Simulation summary

r2SCAN+rVV10 run on single Mg adatom on uncoated TaC(100) finished: shortest adatom–C bond length at the saddle point of the hop with the lowest activation energy = 2.71 Å, saddle-point height over the outermost atom of the clean surface, lowest-energy hopping path = 2.25 Å, q_Bader(TS), lowest-barrier hop = 0.75 e, unsigned Hirshfeld spin moment of the adatom in the transition state for the easiest hop = 0.00 μ_B
r2SCAN+rVV10 run on isolated Mn atom adsorbed on graphene at +3% biaxial strain finished: shortest adatom–C bond length at the saddle point of the hop with the lowest activation energy = 2.30 Å, saddle-point height over the outermost atom of the clean surface, lowest-energy hopping path = 2.16 Å, q_Bader(TS), lowest-barrier hop = 0.66 e, unsigned Hirshfeld spin moment of the adatom in the transition state for the easiest hop = 5.53 μ_B